## perovskite SrZrO3 with 1 Bi for Sr and 1 Li for Sr in 8 formula units, lowest arrangement found, stress-free, space group Pm
r2SCAN+rVV10 results
remark: not checked against measurements; another form of the cell is lower in this method
O character of the VBM: 0.83
Bi character of the VBM: 0.14
Zr weight at the conduction band minimum (CBM): 0.87
O weight at the conduction band minimum (CBM): 0.07
Sr weight at the conduction band minimum (CBM): 0.06

## rutile TiO₂ with 1 Ti replaced by Zn and 2 O by F in a supercell of 16 formula units, lowest arrangement found, stress-free, space group C2/m
r2SCAN+rVV10 results
remark: not checked against measurements
O character of the VBM: 0.96
Ti weight at the conduction band minimum (CBM): 0.96

## a (100) superlattice of anatase TiO2 and SiO2, 2 and 1 cation planes in turn, stress-free, space group P1
r2SCAN+rVV10 results
remark: not checked against measurements
O character of the VBM: 0.97
Ti weight at the conduction band minimum (CBM): 0.93
O weight at the conduction band minimum (CBM): 0.07